We ran LDA on r²SCAN+rVV10 geometries on a free-standing (112) film of 3 cation layers cut from anatase (I41/amd) TiO2 (bare) (remark: not checked against measurements; these methods wrongly put other TiO2 phases below rutile) and found that its formation energy from the bulk rutile polymorph (P42/mnm) is 604.1 meV per cation and its total energy of the uncleaved crystal relative to that of bulk rutile (space group P42/mnm) is -35.8 meV per cation.